Sr5Mg4Zn (P4/mmm), (101) surface, 15.9 Å film by HSE06 -> density of states within about 0.2 eV of the Fermi level 0.821 states/eV per atom
Sc2RhGa3(10-10) (P63/mmc), 13.6 Å thick film by HSE12s -> density of states within about 0.2 eV of the Fermi level 0.428 states/eV per atom
TaWAu (P4/nmm), (100) surface, 6.6 Å film by HSE06 -> density of states within about 0.2 eV of the Fermi level 0.510 states/eV per atom
RhAl8(100) (I4/mmm), 16.8 Å thick film by r2SCAN -> density of states within about 0.2 eV of the Fermi level 0.429 states/eV per atom